{"formula": "tetragonal Sc3AuGa2", "sg": "P4/mmm", "xc": "r2SCAN", "B0 [GPa]": 93}
{"formula": "BaCaPdO3", "sg": "C2/m", "xc": "r2SCAN", "B0 [GPa]": 107}
{"formula": "PdAgZn2", "sg": "Fm-3m", "xc": "r2SCAN", "B0 [GPa]": 135}
{"formula": "CaPd2Zn9", "sg": "I41/amd", "xc": "r2SCAN", "B0 [GPa]": 95}
{"formula": "rhombohedral BaRhPt2In4", "sg": "R-3m", "xc": "r2SCAN", "B0 [GPa]": 70}
{"formula": "rhombohedral Ca2Mg17", "sg": "R-3m", "xc": "r2SCAN", "B0 [GPa]": 35}
{"formula": "Sr2Pd4Ga3Al", "sg": "P-4m2", "xc": "r2SCAN", "B0 [GPa]": 87}
{"formula": "tetragonal IrInGe", "sg": "P4/nmm", "xc": "r2SCAN", "B0 [GPa]": 137}
{"formula": "trigonal V10Ge6C", "sg": "P-31m", "xc": "r2SCAN", "B0 [GPa]": 171}
{"formula": "monoclinic Cs2Rb3IO6", "sg": "C2/m", "xc": "r2SCAN", "B0 [GPa]": 39}
{"formula": "trigonal Co2Al", "sg": "P-3m1", "xc": "r2SCAN", "B0 [GPa]": 177}
{"formula": "orthorhombic MgZrInGa", "sg": "Pmmm", "xc": "r2SCAN", "B0 [GPa]": 86}
{"formula": "La2Zn3GaAl4", "sg": "P-4m2", "xc": "r2SCAN", "B0 [GPa]": 78}
{"formula": "hexagonal Mg3RuRh2Ga3", "sg": "P-62m", "xc": "r2SCAN", "B0 [GPa]": 120}
{"formula": "Sc8MnZn2", "sg": "C2/m", "xc": "r2SCAN", "B0 [GPa]": 62}
{"formula": "cubic Ca5Pd6Ge6", "sg": "Im-3m", "xc": "r2SCAN", "B0 [GPa]": 80}